BiSSbSe<sub>4</sub>Sn<sub>2</sub> in Cm, No. 8; r2SCAN-L (remark: doubtful: it includes the strain energy of another functional's geometry); mixing enthalpy with respect to Cm Sn<sub>2</sub>BiSbSe<sub>5</sub> and Cm Sn<sub>2</sub>BiSbS<sub>5</sub>: 10.31 meV atom⁻¹